Computed values

Q: What does HSE06 ΔSCF on r2SCAN+rVV10 geometries give for a surface Hf atom (bonded to 6 O and H, and to C of the adsorbate; 1.8 Å below the adsorbate-free surface's top heavy atom) beside intact adsorbed AlHMe2 on (-111)-oriented monoclinic HfO2 after surface hydroxylation (2.3 × 10¹⁴ terminal and 2.3 × 10¹⁴ bridging OH groups/cm²) (at a coverage of 0.76/nm²) (remark: its lab check passed, but had no case like this; a bond of the surface opens; less sure for a transition metal in a compound)?
A: The Hf 4f7/2 relative binding energy (substrate line set to zero) is 0.11 eV.